Compound, Space group, System, Functional, Remark, Result, experimental value
Li3BiZn2O6(1 1 -1) surface, "C2/m, No. 12", -, r2SCAN+rVV10, -, ionization energy 6.49 eV, -
NaSnP, P63mc, (0001) surface, r2SCAN+rVV10, may be polar, surface energy 0.77 J/m², -
KTl5In6Se12, "P4/nbm, No. 125", -, r2SCAN+rVV10, -, magnetic moment 0.00 μB per atom, -
Y2Mo3N6, "P6_3/mcm, No. 193", -, HSE06, -, computed band gap 0.58 eV, -
CaCN2, "P6_3/mmc, No. 194", -, r2SCAN+rVV10, -, density 2.32 g/cm³; energy above competing phases -448 meV/atom; cohesive energy 5.93 eV/atom, "CaCN2 (trigonal, R-3m): density 2.29 g/cm³ (293 K)"
VSbO5(0 1 0) surface, "P2/c, No. 13", -, r2SCAN+rVV10, -, semilocal ionisation energy 8.02 eV; semilocal electron affinity 6.28 eV, -
NaLiHfN2, "P3m1, No. 156", -, r²SCAN, -, magnetic moment 0.00 μB per atom, -
Ba8Cr7ThF48, R-3, -, HSE06, -, density 4.63 g/cm³; energy above competing phases 23 meV/atom, -
GdAg7CdSn3Te4Se8, "P1, No. 1", -, r²SCAN, -, bulk modulus 37 GPa, -
Zr36TiAl17C18, P-6m2, -, r²SCAN, -, volume 17.4 Å³ per atom, -
TaPt5Zn, "P4/mmm, No. 123", -, PBEsol, -, formation energy -0.57 eV per atom, -
Tc3Ge5, Pnna, -, r²SCAN, -, density 8.94 g/cm³; energy above competing phases 12 meV/atom; cohesive energy 4.98 eV/atom; states at Fermi level 0.40 per eV per atom, -
CaNiPd4Zn4, "P4/m, No. 83", -, r²SCAN, -, volume 14.8 Å³ per atom, -
Rb2GaSb2, Pnma, -, HSE06, -, computed least direct gap 1.47 eV; computed band gap with spin-orbit coupling 1.45 eV, -
BaNi7Sn12, Im-3, -, r²SCAN, -, computed band gap 0.00 eV, -
Mg2Pd6Si, Fm-3m, -, r²SCAN, -, volume 16.1 Å³ per atom, -
MgHgTe2, "R3m, No. 160", -, HSE06, -, computed least direct gap 1.03 eV; computed band gap with spin-orbit coupling 0.73 eV, -
CdBeTe2, Pca21, (110) surface, r2SCAN+rVV10, -, surface energy 0.45 J/m², -
LiMoO2, "R-3m, No. 166", neutral molybdenum vacancy (VMo), r2SCAN+U, -, change of the net moment by a vacancy 0.00 μB, -
BaW4B4(0 0 1) surface, "I-42m, No. 121", -, r²SCAN, -, work function 2.28 eV, -
Ba2MgH6, "Fm-3m, No. 225", -, r2SCAN+rVV10, -, volume 14.5 Å³ per atom, -
BaPt4Sb6, "R-3, No. 148", -, r2SCAN+rVV10, -, shear modulus 50 GPa; Young's modulus 129 GPa, -
PbVO3(OH), "P-1, No. 2", -, HSE06, -, computed band gap 3.75 eV, -
Zn5Al18O32, "Cmm2, No. 35", -, HSE06, -, magnetic moment 0.00 μB per atom, -